Calculated properties

compound, space group, system, method, result
rhombohedral Hf5C4N, "R-3m, #166", "C_{i}^{0} center, calculated in a cell of 30 atoms", DFT (LDA), electronic DOS in a window of about ±0.4 eV centered on the Fermi energy 0.206 states/eV per atom
TaS2 (tantalum(IV) sulfide), -, "V_{Ta}^{0} center in a sheet, calculated in a cell of 36 atoms", DFT (PBEsol), workfunction 5.30 eV